Calculated properties

compound, symmetry, system, theory, remark, result
zirconium rhenium selenide (ZrReSe4), "C2/m, monoclinic", "two-dimensional (2D) nanosheet, 2 layers thick", r2SCAN, "doubtful: the cells may differ in a second way, such as a distortion that only some of them made, so their differences needn't come from the stated change", DOS within ~0.2 eV of EF 0.354 states/eV per atom
scandium ruthenium germanide (ScRu2Ge2), "I4/mmm, tetragonal", "neutral Ge_{i} defect, 25 atoms per supercell", r2SCAN, -, DOS within ~0.4 eV of EF 0.449 states/eV per atom